First-principles data

Q: What does r2SCAN meta-GGA give for PdPtSi4 (space group Fdd2)?
A: The energy of mixing from PtSi2 and PdSi2 in the Pnnm structure is -1.381 meV/atom.

Q: What does AM05 give for Pd3PtSi8 (space group C2/m) (remark: doubtful: it includes the strain energy of another functional's geometry)?
A: The energy of mixing from PtSi2 and PdSi2 in the Pnnm structure is 0.099 meV/atom.